Computed values

Compound & Case & Functional & Remark & Harmonic free energy of adsorption at 10 Pa (200 °C) [eV] & Harmonic free energy of adsorption at 10 Pa (300 °C) [eV] & Harmonic free energy of adsorption at 10 Pa (400 °C) [eV] \\
\hline
AlBr$_{2}$I on the Al-terminated (110) surface of Al$_{3}$Ti & - & RPBE//rev-vdW-DF2 & the same calculation in rev-vdW-DF2 missed its lab check on binding energies & 0.06 & 0.33 & 0.59 \\
Co(EtCp)2 adsorbed on Si-terminated CoSi2(111) & - & optB88-vdW//rev-vdW-DF2 & the same calculation in rev-vdW-DF2 missed its lab check on binding energies & -0.36 & -0.05 & 0.26 \\
cyclo[C(CH2CH3)CH2CH2CHCHCH] adsorbed on Ru(10-15) & - & r2SCAN+rVV10//rev-vdW-DF2 & the same calculation in rev-vdW-DF2 missed its lab check on binding energies & -2.24 & -1.95 & -1.66 \\
Ir(cod)Cp adsorbed on Ir(211) & cod: 1,5-cyclooctadiene & optB88-vdW//rev-vdW-DF2 & the same calculation in rev-vdW-DF2 missed its lab check on binding energies & -0.82 & -0.53 & -0.24 \\
tmeda adsorbed on Ni(111) & tmeda: tetramethylethylenediamine & optB88-vdW//rev-vdW-DF2 & the same calculation in rev-vdW-DF2 missed its lab check on binding energies & -0.22 & 0.08 & 0.38 \\
MoO$_{2}$Cl$_{2}$ on Mo/N-terminated β-Mo$_{2}$N(001) & - & RPBE//rev-vdW-DF2 & the same calculation in rev-vdW-DF2 missed its lab check on binding energies & -2.08 & -1.78 & -1.48 \\
SiH$_{3}$OCH(CH$_{2}$N(CH$_{3}$)$_{2}$)(CH$_{3}$)* on NiSi(111) (Ni/Si termination) & - & rev-vdW-DF2 & this method missed its lab check on binding energies; some starts fell apart, so it may be short-lived & 0.27 & 0.55 & 0.83 \\
CHCCCH adsorbate on Mo(110) & - & optB88-vdW//rev-vdW-DF2 & the same calculation in rev-vdW-DF2 missed its lab check on binding energies & -4.14 & -3.85 & -3.56 \\
Al(CH$_{3}$)F$_{2}$ adsorbate on Rh(111) & - & rev-vdW-DF2 & this method missed its lab check on binding energies; some starts fell apart, so it may be short-lived & 0.07 & 0.33 & 0.57 \\
adsorbed Al(N(CH$_{3}$)$_{2}$)(CH$_{3}$)$_{2}$ on the Al-terminated (110) facet of Al$_{3}$Ta & - & r2SCAN+rVV10//rev-vdW-DF2 & the same calculation in rev-vdW-DF2 missed its lab check on binding energies; some starts fell apart, so it may be short-lived & -0.63 & -0.32 & 0.00 \\
CH$_{4}$ on (131)-oriented C54 TiSi$_{2}$ with a mixed Si/Ti terminating layer (crystal axes chosen so that a < b < c) & - & r2SCAN+rVV10//rev-vdW-DF2 & the same calculation in rev-vdW-DF2 missed its lab check on binding energies & 0.46 & 0.65 & 0.84 \\
atomic F adsorbed on Si-terminated hexagonal MoSi2(10-11) & - & rev-vdW-DF2 & this method missed its lab check on binding energies & -4.10 & -3.89 & -3.68 \\
SiH$_{3}$CH$_{3}$ adsorbed on Ru/Si-terminated CsCl-type RuSi(110) & - & optB88-vdW//rev-vdW-DF2 & the same calculation in rev-vdW-DF2 missed its lab check on binding energies & -0.27 & -0.03 & 0.22 \\
SiH$_{2}$Br$_{2}$ on the Si-terminated (10$\bar{1}$2) surface of NbSi$_{2}$ & - & optB88-vdW//rev-vdW-DF2 & the same calculation in rev-vdW-DF2 missed its lab check on binding energies; some starts fell apart, so it may be short-lived & 0.35 & 0.62 & 0.87 \\
CH3CH2I adsorbed on Cu(111) & - & optB88-vdW//rev-vdW-DF2 & the same calculation in rev-vdW-DF2 missed its lab check on binding energies & 0.48 & 0.72 & 0.95 \\
SiI4 adsorbed on Si-terminated TaSi2(10-12) & - & optB88-vdW//rev-vdW-DF2 & the same calculation in rev-vdW-DF2 missed its lab check on binding energies; some starts fell apart, so it may be short-lived & 0.45 & 0.71 & 0.96 \\
SiCl$_{2}$F$_{2}$ adsorbed at the (011) face of PtSi with Si termination (axis convention b < a < c) & - & rev-vdW-DF2 & this method missed its lab check on binding energies & 0.88 & 1.11 & 1.34 \\
WO2I2 adsorbed on W(110) & - & optB88-vdW//rev-vdW-DF2 & the same calculation in rev-vdW-DF2 missed its lab check on binding energies; some starts fell apart, so it may be short-lived & -3.81 & -3.51 & -3.22 \\
SiH$_{2}$Cl$_{2}$ adsorbed on the Si-terminated TiSi(210) surface (b < c < a) & - & r2SCAN+rVV10//rev-vdW-DF2 & the same calculation in rev-vdW-DF2 missed its lab check on binding energies & -0.21 & 0.05 & 0.31 \\
C2H2 adsorbed on Al-terminated θ-CuAl2(001) & - & r2SCAN+rVV10//rev-vdW-DF2 & the same calculation in rev-vdW-DF2 missed its lab check on binding energies & -1.24 & -0.99 & -0.74 \\
Al(CH2CHCH2)Cl2 adsorbed on Al/Co-terminated CoAl(110) & - & optB88-vdW//rev-vdW-DF2 & the same calculation in rev-vdW-DF2 missed its lab check on binding energies; some starts fell apart, so it may be short-lived & -1.36 & -1.06 & -0.76 \\
Ni(iPr-amd)2 adsorbed on Si-terminated NiSi2(111) & iPr-amd: N,N'-diisopropylacetamidinate & r2SCAN+rVV10//rev-vdW-DF2 & the same calculation in rev-vdW-DF2 missed its lab check on binding energies & -1.58 & -1.22 & -0.86 \\
CH$_{3}$C(CH$_{2}$)NC(CH$_{3}$)NC(CH$_{3}$)CH$_{3}$/δ-Ni$_{2}$Si(100) (Ni-terminated, axes b < a < c) & - & rev-vdW-DF2 & this method missed its lab check on binding energies & -1.24 & -0.89 & -0.55 \\
Rh(Me-amd)(CO)2 adsorbed on Al/Rh-terminated RhAl(110) & Me-amd: N,N'-dimethylacetamidinate & RPBE//rev-vdW-DF2 & the same calculation in rev-vdW-DF2 missed its lab check on binding energies & 0.59 & 0.92 & 1.24 \\
H$_{2}$ on a ScSi(010) surface terminated by both Sc and Si atoms (indexed with c < a < b) & - & rev-vdW-DF2 & this method missed its lab check on binding energies & 0.67 & 0.84 & 1.01 \\
CH3CCN(CH3)CH3 adsorbed on Al/Ni-terminated NiAl(110) & - & r2SCAN+rVV10//rev-vdW-DF2 & the same calculation in rev-vdW-DF2 missed its lab check on binding energies & -1.00 & -0.68 & -0.36 \\
SiH3N(CH3)2 adsorbed on Si-terminated MnP-type RhSi(011) (axes b < a < c) & - & optB88-vdW//rev-vdW-DF2 & the same calculation in rev-vdW-DF2 missed its lab check on binding energies; some starts fell apart, so it may be short-lived & -0.27 & 0.02 & 0.31 \\
CH$_{2}$CCHCCH on the Al-terminated (100) surface of RuAl & - & r2SCAN+rVV10//rev-vdW-DF2 & the same calculation in rev-vdW-DF2 missed its lab check on binding energies & -1.72 & -1.40 & -1.07 \\
CH3F adsorbed on Pt(111) & - & r2SCAN+rVV10//rev-vdW-DF2 & the same calculation in rev-vdW-DF2 missed its lab check on binding energies & 0.66 & 0.85 & 1.03 \\
Al(CH3CH(CH3)O)(N(CH3)2)2 adsorbed on Al-terminated γ-TiAl(110) & - & optB88-vdW//rev-vdW-DF2 & the same calculation in rev-vdW-DF2 missed its lab check on binding energies & -1.42 & -1.06 & -0.71 \\
ScI$_{3}$ on Al/Sc-terminated Al$_{3}$Sc(111) & - & RPBE//rev-vdW-DF2 & the same calculation in rev-vdW-DF2 missed its lab check on binding energies & -0.80 & -0.52 & -0.24 \\